{"compound": "a-HfO₂/a-SiO₂ capacitor with TiN(001) top and bottom electrodes and an extra 1.7 O atoms per nm²", "system": "O atom (bonded to 4 Hf at 2.09 to 2.58 Å; 2.4 Å from the defect's centre; 4.0 Å into the amorphous HfO2 from the electrode's outer plane) at an O vacancy (4.5 Å into the amorphous HfO2 from the electrode's outer plane) in a stack", "method": "LAK ΔSCF on r2SCAN geometries", "remark": "atoms' shifts narrowly missed their lab check; one small model of the interface; a lower structure may be missing; the oxide's binding energies are probably too high", "EB(O 1s) relative to EF, calibrated to one measured peak [eV]": 531.30}
{"compound": "T2-Mo₅SiB₂", "system": "r2SCAN structure", "method": "r2SCAN + Boltzmann transport with a constant relaxation time", "remark": "this method missed its lab check on Hall coefficients for a constant mean free path", "ordinary Hall coefficient R0 at 295 K in a weak field parallel to a (negative for electron-like carriers) [×10⁻¹⁰ m³/C]": -1.09, "low-field ordinary Hall coeff. (295 K, B ∥ c, n-type negative) [×10⁻¹⁰ m³/C]": -2.81, "orientationally averaged weak-field ordinary Hall coefficient at 295 K [×10⁻¹⁰ m³/C]": -1.66}